Computed values

Calculations on V_La⁰ in La1 N1 Ni1 Si1 [P4/nmm] (supercell of 32 atoms) with PBEsol yield a density of states within about 0.4 eV of the Fermi level of 0.449 states/eV per atom. With r²SCAN, we obtain for the (10-10) surface of Hf2ZrMo3N6 [P-62m] (8.8 Å film) a work function of 4.1 eV. With LDA, we obtain for Ba1 Ca1 Sb2 Sn1 [C2] a density of states within about 0.4 eV of the Fermi level of 0.421 states/eV per atom. With HSE06, we obtain for the (0001) face of hexagonal ZrPt3 (6.9 Å thin film) (remark: doubtful: it includes the strain energy of another functional's geometry) a surface energy of 2.1 J/m². With DD-RSH-CAM+SOC, we obtain for a neutral Cd-on-Te antisite (next to 1 Cd and 3 Pb) in PbCd2Te3 [Pmn21] (24-atom cell) a calculated widest gap near the Fermi level of 1.020 eV and a calculated gap between filled and empty levels of 1.020 eV. Calculations on Al1 As1 Ga2 S3 [Cm] with PBEsol yield a shear modulus (Hill average) of 24.37 GPa, a Young's modulus (Hill average) of 60.92 GPa, a highest zone-centre vibration of the computed cell of 498.5 cm⁻¹, a Poisson's ratio (Hill average) of 0.250, a longitudinal speed of sound in a polycrystal of 4.521 km/s and a transverse speed of sound in a polycrystal of 2.611 km/s. With HSE06, we obtain for the (100) face of Ba1 Cr1 S2 [P4/nmm] (6.8 Å thin film) (remark: doubtful) an electron affinity of 2.9 eV. With r²SCAN, we obtain for the (100) surface of ScRuCoP2 [I-4m2] (5.7 Å film) a density of states within about 0.2 eV of the Fermi level of 0.686 states/eV per atom.